Computed values

formula  case  method  remark  result
D024 Pd3Zr  after r2SCAN structural relaxation  r²SCAN + Boltzmann transport with a constant mean free path  not checked against measurements  orbital MR (B ⊥ I, Bλ = 100 T nm, three-axis average) 0.79 %; orbital MR (B ⊥ I, Bλ = 1000 T nm, three-axis average) 33 %; longitudinal orbital MR ratio [ρ(B) − ρ(0)]/ρ(0) at Bℓ = 100 T nm, three-axis mean 0.16 %; longitudinal orbital MR ratio [ρ(B) − ρ(0)]/ρ(0) at Bℓ = 1000 T nm, three-axis mean 4.5 %
CCHCH(O)CH2CC on W(110)  -  rev-vdW-DF2  -  d(C_ads–W_surf), shortest 2.04 Å; d(O_ads–W_surf), shortest 2.09 Å; longest C–C bond in the adsorbed species 1.54 Å; carbon–oxygen bond length in the adsorbate 1.46 Å